First-principles data

When W2SiS6 (P-3m1) is calculated with r2SCAN+rVV10, the net magnetic moment is 0.00 μB/atom.
When a (10-14) slab of rhombohedral Bi2Sb2Te (R-3m) is calculated with r2SCAN+rVV10, the work function is 4.47 eV.
When TiP2O7 (Pa-3) is calculated with Meep, on r2SCAN with the gap of HSE06, the wire grid's extinction ratio at 193 nm is 6.5 dB and the wire grid's transmittance at 193 nm is 41 %.
We ran a constant relaxation time in r2SCAN with spin-orbit coupling on rhombohedral Ir4Ge3Sb6Te3 (R-3) (temperature: 300, doping: 20) and found that its Seebeck coefficient with 10²⁰ electrons per cm³ at 300 K from the bands alone is -80 μV/K and its Seebeck coefficient with 10²⁰ holes per cm³ at 300 K from the bands alone is 26 μV/K.